Computed values

r2SCAN+rVV10 gives K4Ac3PuTe8 (space group #166) a calculated bandgap energy of 0.88 eV. HSE06 gives RbZnSbBr6 (space group #149) a calculated bandgap energy of 3.72 eV. r2SCAN predicts that Ag2CoSn3Se8 (space group R-3m) has a calculated bandgap energy of 0.00 eV. Experimentally, PbS (phase not stated) has a band gap of 0.41 eV (bulk value). HSE06 gives lead monosulfide (space group #176) a calculated bandgap energy of 1.97 eV. In the lab, HfTiO4 (orthorhombic, Pbcn) shows an optical gap of 3.42 eV (film, annealed, indirect allowed transition, XPS Hf:Ti 0.38:0.62, optical absorption). HSE06 gives HfTiO4 (space group P1) a calculated bandgap energy of 4.63 eV. HSE06 gives La3Y13O24 (space group C2) a calculated bandgap energy of 5.22 eV. HSE06 gives Na2ZrSnS4 (space group P2/m) a calculated bandgap energy of 0.24 eV. r2SCAN predicts that GdHS (space group P-6m2) has a calculated bandgap energy of 2.06 eV. r2SCAN predicts that ThSn2 (space group Cmcm) has a calculated bandgap energy of 0.00 eV. r2SCAN gives Pr6MoO12 (space group #148) (remark: 4f levels left out) a calculated bandgap energy of 2.53 eV. HSE06 predicts that ZrNb(PO4)3 (space group R3c) has a calculated bandgap energy of 4.65 eV. r2SCAN gives Ag8Cr3O12I2 (space group P63/m) a calculated bandgap energy of 1.58 eV.